First-principles data

## α-cristobalite SiO2(101) with 4.9 single silanols per nm², O atom (in H3O3Si; bonded to 2 O) of the adsorbed product of the step O-SiH3* + O3 → O-SiH2(OOOH)* (earlier: SiH3(NiPr2) binds at O-H and loses NiPr2 as HNiPr2), coverage 0.61 per nm²
r2SCAN ΔSCF on r2SCAN+rVV10 geometries results
remark: not checked against measurements; the product may have lower forms; less sure, as electrons probably drifted into a level that the hole pulls down
core-level O 1s binding-energy shift (relative to O bonded to 2 O in gaseous O3): -6.24 eV
final-state (screening) part of the O 1s shift (relative to O bonded to 2 O in gaseous O3): -1.85 eV

## acid dissociation CH3N4⁺ ⇌ CH2N4 + H⁺ in water, ligand, in any protonation state: tetrazolate
DLPNO-CCSD(T)/CBS//B3LYP-D4 plus ωB97M-V/SMD solvation with no outer waters and a literature proton hydration energy results
remark: the same calculation in ωB97M-V/SMD missed its lab check; the method's mean absolute error on like measurements is 3.2 log units
pKa at 25 °C: -6.8

## substrate-free Hf0.5Zr0.5O2 film 8 cation layers thick, cut parallel to the (-101) plane of the monoclinic P21/c crystal, interleaved Hf and Zr planes, top and bottom surfaces each with 1 NH3 adsorbed per 35 Å² cell
r2SCAN+rVV10 results
remark: not checked against measurements
mean cation Bader charge in cation layer 1 (counted from the surface, mean of both faces): 2.59 e
mean cation Bader charge in cation layer 2 (counted from the surface, mean of both faces): 2.66 e
mean cation Bader charge in cation layer 3 (counted from the surface, mean of both faces): 2.66 e
mean cation Bader charge in cation layer 4 (counted from the surface, mean of both faces): 2.66 e

## Rh-for-Al substitution at the coincidence-site-lattice interface of RhAl(110) with O-terminated α-quartz SiO2(0001), Γ = 1/1.25 nm⁻² (antisite atoms), 10:6 surface-cell registry, azimuthal rotation 0°, SiO2 strained 0.9% and -1.1%
GGA-PBEsol results
remark: the same calculation in r2SCAN missed its lab check; an idealized interface, with no sites tried inside the SiO2; the partner has distorted; the conductor would break within itself first; the fracture surfaces are metastable; the bare oxygen-rich face may have a lower form
Rice-Wang change in the work of separation per antisite atom (negative if embrittling) (antisite atom on the RhAl fracture surface): -1.68 eV